Calculated properties

At the r2SCAN level, RbRhS2 (R-3m, #166) (remark: without LO-TO splitting) shows a highest zone-center phonon of 325 cm-1.
At the PBE0 level, GeSi2 (I-4m2, #119) (+2.4% uniaxial strain along [001]) shows a theoretical band gap of 1.64 eV.